Simulation summary

Au incorporated on the Zn sublattice (AuZn) in zincblende zinc(II) sulfide [#216] (under the most favourable growth conditions for the dopant, Δμ_Au = -0.26 eV and Δμ_Zn = -1.97 eV relative to the elemental phases) was studied in r²SCAN with HSE06 band edges (remark: not checked against measurements), where its defect formation energy at the valence band maximum (q = +1) equals 0.94 eV, its defect formation energy at the valence band maximum (q = -1) equals 2.66 eV and its midgap formation energy equals 0.97 eV.

Within HSE06, B incorporated on the P sublattice (BP) in gallium aluminum phosphide Ga3AlP4 [#215] (ordered compound, μ_i set to the pure elements) (remark: not converged with the cell's size; not checked against measurements) is found to have a defect formation energy at the valence band maximum (q = 0) of 4.33 eV.

Within r²SCAN with HSE06 band edges, Co incorporated on the Ti sublattice (CoTi) in cubic strontium titanium oxide (under the most favourable growth conditions for the dopant, Δμ_Co = -1.92 eV and Δμ_Ti = -8.87 eV relative to the elemental phases) (remark: not checked against measurements) is found to have a defect formation energy at the valence band maximum (q = +3) of -1.32 eV.

Within HSE06, interstitial Cu in Si2CN4 [Aea2] (with the pure elements as reservoirs) (remark: a lower state may be missing; not checked against measurements) is found to have a defect formation energy at the valence band maximum (q = -3) of 16.13 eV.

Within r²SCAN with HSE06 band edges, Fe at an interstitial site (Fe(i)) in lead zirconate titanate 50/50 [#160] (best-case growth conditions for incorporation, μ_Fe = -0.53 eV with the elemental standard state as zero) (remark: a lower state may be missing; not checked against measurements) is found to have a defect formation energy at the valence band maximum (q = +4) of -5.69 eV, a defect formation energy at the valence band maximum (q = +3) of -4.41 eV, a defect formation energy at the valence band maximum (q = +2) of -2.37 eV, a defect formation energy at the valence band maximum (q = +1) of 0.32 eV, a defect formation energy at the valence band maximum (q = 0) of 3.42 eV and a midgap formation energy of 1.41 eV.

Within r²SCAN with HSE06 band edges, interstitial Pt in CaF2 [Fm-3m] (in the growth that favours it most, with chemical potentials relative to the elements of 0 eV for Pt) (remark: a lower state may be missing; the guest may have taken a host atom's site; an unsure finite-size correction; not checked against measurements) is found to have a defect formation energy at the valence band maximum (q = +4) of -5.75 eV and a defect formation energy at the valence band maximum (q = +3) of -3.94 eV.

Interstitial Ru in Al8SbAs7 [F-43m] (an ordered alloy, in the growth that favours it most, with chemical potentials relative to the elements of -1.22 eV for Ru) was studied in r²SCAN with HSE06 band edges (remark: a lower state may be missing; not checked against measurements), where its defect formation energy at the valence band maximum (q = +2) equals 2.02 eV, its defect formation energy at the valence band maximum (q = +1) equals 2.46 eV, its defect formation energy at the valence band maximum (q = 0) equals 3.35 eV, its defect formation energy at the valence band maximum (q = -1) equals 5.33 eV, its defect formation energy at the valence band maximum (q = -2) equals 7.12 eV and its midgap formation energy equals 3.29 eV.

Si incorporated on the Cd sublattice (SiCd) in cadmium(II) telluride (under the most favourable growth conditions for the dopant, Δμ_Si = 0 eV and Δμ_Cd = -0.87 eV relative to the elemental phases) was studied in r²SCAN+rVV10 with HSE06 band edges (remark: not checked against measurements), where its defect formation energy at the valence band maximum (q = +2) equals -0.23 eV, its defect formation energy at the valence band maximum (q = +1) equals 0.67 eV, its defect formation energy at the valence band maximum (q = 0) equals 1.81 eV and its midgap formation energy equals 1.34 eV.

Within r²SCAN+rVV10 with HSE06 band edges, Ag at an interstitial site (Ag(i)) in magnesium zinc selenide MgZnSe2 [#115] (alloy with ordered site occupancies, growth conditions best suited to forming the defect, μ_Ag − μ_Ag(elemental) = 0 eV) (remark: a lower state may be missing; not checked against measurements) is found to have a defect formation energy at the valence band maximum (q = +1) of -0.14 eV, a defect formation energy at the valence band maximum (q = -1) of 5.50 eV and a midgap formation energy of 1.33 eV.

Ce incorporated on the B sublattice (CeB) in Al7BN8 [#8] (ordered phase of the alloy, optimal growth conditions for incorporation, chemical potentials of -1.63 eV (Ce) and -0.94 eV (B) relative to their elemental references) was studied in r²SCAN with HSE06 band edges (remark: the host itself is unstable; the chemical potentials are unsure; not converged with the cell's size; not checked against measurements), where its defect formation energy at the valence band maximum (q = +1) equals -2.62 eV, its defect formation energy at the valence band maximum (q = 0) equals -0.03 eV, its defect formation energy at the valence band maximum (q = -1) equals 4.97 eV, its defect formation energy at the valence band maximum (q = -3) equals 15.49 eV and its midgap formation energy equals -0.07 eV.

Ir incorporated on the Al sublattice (IrAl) in gallium aluminum arsenide Ga7AlAs8 [#216] (ordered phase of the alloy, optimal growth conditions for incorporation, chemical potentials of -1.11 eV (Ir) and -0.96 eV (Al) relative to their elemental references) was studied in r²SCAN with HSE06 band edges (remark: not checked against measurements), where its defect formation energy at the valence band maximum (q = +2) equals 2.11 eV, its defect formation energy at the valence band maximum (q = -1) equals 3.91 eV and its defect formation energy at the valence band maximum (q = -2) equals 5.39 eV.

Within r²SCAN with HSE06 band edges, Cd incorporated on the Al sublattice (CdAl) in indium aluminum phosphide InAlP2 [#115] (under the most favourable growth conditions for the dopant, Δμ_Cd = -0.07 eV and Δμ_Al = -1.23 eV relative to the elemental phases) (remark: not checked against measurements) is found to have a defect formation energy at the valence band maximum (q = 0) of 1.17 eV, a defect formation energy at the valence band maximum (q = -1) of 1.27 eV and a midgap formation energy of 0.14 eV.

Rh on Al's site in YAl3N4 [Cm] (an ordered alloy, on the 2a site with 4 N neighbours at a mean 1.95 Å, with the pure elements as reservoirs) was studied in HSE06 (remark: a hybrid suits this metal reservoir poorly; not checked against measurements), where its defect formation energy at the valence band maximum (q = -2) equals 10.23 eV.

Within r²SCAN with HSE06 band edges, Co incorporated on the Al sublattice (CoAl) in rhombohedral lanthanum aluminum oxide [#167] (under the most favourable growth conditions for the dopant, Δμ_Co = 0 eV and Δμ_Al = -5.19 eV relative to the elemental phases) (remark: not checked against measurements) is found to have a defect formation energy at the valence band maximum (q = +1) of -1.35 eV, a defect formation energy at the valence band maximum (q = 0) of 0.01 eV, a defect formation energy at the valence band maximum (q = -1) of 3.27 eV, a defect formation energy at the valence band maximum (q = -2) of 8.02 eV and a midgap formation energy of 0.01 eV.

Within r²SCAN+rVV10 with HSE06 band edges, Fe incorporated on the Al sublattice (FeAl) in Al2SbAs [#115] (ordered phase of the alloy, optimal growth conditions for incorporation, chemical potentials of -0.1 eV (Fe) and -0.48 eV (Al) relative to their elemental references) (remark: the defect may not keep this charge in a larger cell; not checked against measurements) is found to have a defect formation energy at the valence band maximum (q = +1) of 1.49 eV.

Ta incorporated on the Cd sublattice (TaCd) in magnesium cadmium telluride Mg3CdTe4 [#215] (ordered phase of the alloy, optimal growth conditions for incorporation, chemical potentials of -0.09 eV (Ta) and -0.4 eV (Cd) relative to their elemental references) was studied in r²SCAN+rVV10 with HSE06 band edges (remark: an unsure finite-size correction; not checked against measurements), where its defect formation energy at the valence band maximum (q = +3) equals 0.19 eV.

C incorporated on the Sb sublattice (CSb) in BiSbTe3 [#10] (ordered phase of the alloy, optimal growth conditions for incorporation, chemical potentials of 0 eV (C) and -0.33 eV (Sb) relative to their elemental references) was studied in r²SCAN+rVV10 with HSE06 band edges (remark: an unsure finite-size correction; not checked against measurements), where its defect formation energy at the valence band maximum (q = +1) equals 3.83 eV, its defect formation energy at the valence band maximum (q = 0) equals 4.08 eV, its defect formation energy at the valence band maximum (q = -1) equals 4.50 eV and its midgap formation energy equals 4.08 eV.

Mn at an interstitial site (Mn(i)) in gallium aluminum nitride GaAl7N8 [#8] (ordered compound, μ_i set to the pure elements) was studied in HSE06 (remark: a lower state may be missing; a hybrid suits this metal reservoir poorly; not checked against measurements), where its defect formation energy at the valence band maximum (q = 0) equals 7.07 eV, its defect formation energy at the valence band maximum (q = -1) equals 12.02 eV and its defect formation energy at the valence band maximum (q = -2) equals 17.02 eV.

K incorporated on the Cd sublattice (KCd) in zincblende cadmium(II) sulfide [#216] (at chemical potentials of 0 eV (K) and 0 eV (Cd) with respect to the elemental reference phases) was studied in r²SCAN with HSE06 band edges (remark: not checked against measurements), where its defect formation energy at the valence band maximum (q = +1) equals 1.02 eV, its defect formation energy at the valence band maximum (q = -1) equals 1.95 eV and its midgap formation energy equals 0.90 eV.

As incorporated on the Zn sublattice (AsZn) in Zn4SeS3 [#215] (ordered phase of the alloy, optimal growth conditions for incorporation, chemical potentials of -0.01 eV (As) and -1.48 eV (Zn) relative to their elemental references) was studied in r²SCAN with HSE06 band edges (remark: not checked against measurements), where its defect formation energy at the valence band maximum (q = +2) equals 0.15 eV, its defect formation energy at the valence band maximum (q = +1) equals 0.36 eV, its defect formation energy at the valence band maximum (q = 0) equals 2.20 eV, its defect formation energy at the valence band maximum (q = -1) equals 4.66 eV, its defect formation energy at the valence band maximum (q = -2) equals 7.73 eV and its defect formation energy at the valence band maximum (q = -3) equals 11.18 eV.

Within r²SCAN+rVV10 with HSE06 band edges, Mn at an interstitial site (Mn(i)) in gallium aluminum antimonide GaAlSb2 [#115] (alloy with ordered site occupancies, growth conditions best suited to forming the defect, μ_Mn − μ_Mn(elemental) = -0.45 eV) (remark: not converged with the cell's size; a lower state may be missing; not checked against measurements) is found to have a defect formation energy at the valence band maximum (q = 0) of 2.45 eV.

Ag on Ba's site in tetragonal BaTiO3 [P4mm] (in the growth that favours it most, with chemical potentials relative to the elements of 0 eV for Ag and -5.78 eV for Ba) was studied in r²SCAN with HSE06 band edges (remark: the perfect host is probably unstable at 0 K; not checked against measurements), where its defect formation energy at the valence band maximum (q = +1) equals 1.05 eV, its defect formation energy at the valence band maximum (q = -1) equals 2.90 eV and its midgap formation energy equals 1.25 eV.

Within r²SCAN+rVV10 with HSE06 band edges, I on S's site in stibnite Sb2S3 [Pnma] (on the 4c site with 3 Sb neighbours at a mean 2.63 Å, in the growth that favours it most, with chemical potentials relative to the elements of -1.06 eV for I and -0.53 eV for S) (remark: not checked against measurements) is found to have a defect formation energy at the valence band maximum (q = +1) of -0.07 eV, a defect formation energy at the valence band maximum (q = -1) of 2.67 eV and a midgap formation energy of 0.84 eV.

Within r²SCAN with HSE06 band edges, Co at an interstitial site (Co(i)) in cubic yttrium(III) oxide [#206] (best-case growth conditions for incorporation, μ_Co = 0 eV with the elemental standard state as zero) (remark: a lower state may be missing; not checked against measurements) is found to have a defect formation energy at the valence band maximum (q = +2) of -3.22 eV, a defect formation energy at the valence band maximum (q = +1) of -0.65 eV, a defect formation energy at the valence band maximum (q = 0) of 4.03 eV, a defect formation energy at the valence band maximum (q = -1) of 8.65 eV, a defect formation energy at the valence band maximum (q = -2) of 14.21 eV and a midgap formation energy of 2.18 eV.